Calculated properties

formula & symmetry & case & method & result \\
\hline
WSSe & P-6m2 & Bi substituting for W (next to 6 S), 1 in 8 & PBE+D3(BJ) & lattice constant a 3.324 Å; lattice constant c 12.25 Å; average distance from the dopant site to its 6 nearest neighbors 2.642 Å; lattice volume change on a per-atom basis 5.297 % \\
cadmium chromium selenide spinel & - & neutral vacancy on the Cr sublattice, supercell of 28 atoms & DFT (PBEsol) & total magnetization of the cell 18 Bohr magnetons; highest spin moment of any atom 2.751 Bohr magnetons \\